formula; case; theory; remark; net Co GPC at 300 °C [atoms/nm²]; net Si GPC at 300 °C [atoms/nm²]
thermal ALD of CoSi2 on Si-terminated CoSi2(111) from CoH(PF3)4, then SiH4; doses: 10 Pa for 2 s then 100 Pa for 10 s, with 5 s purges; a mean-field microkinetic model on optB88-vdW//rev-vdW-DF2 (worse than guessing on published processes); "this model missed its lab check; growth from the precursor alone may be false; unlimited, CVD-like growth from an endless supply of gas"; 0.26; 0.53